DFT-LDA gives InGa4N5 [R3m] (-3% biaxial strain in the (0001) plane) (remark: doubtful) an energy relative to the unstrained cell of 28.86 meV/atom.
DFT (PBE) predicts that SnZnO₂ [Pm] (+1.5% (001) biaxial strain, out-of-plane dimension fixed) has an energy relative to the unstrained cell of 2.851 meV/atom and a mean in-plane stress, positive in tension of 2.149 GPa.
PET-MAD-S 1.6 (machine-learned potential) gives a sheet of HfNbSe4 (+1% uniaxial strain in its plane, at right angles to a shortest lattice vector) an energy relative to the unstrained cell of 0.710 meV/atom and a uniaxial stress, positive in tension of 0.599 N/m.
DFT-LDA predicts that Al₂PAs [P3m1] (+3.6% (0001) biaxial strain, out-of-plane dimension fixed) has an energy relative to the unstrained cell of 31.89 meV/atom and a mean in-plane stress, positive in tension of 6.221 GPa.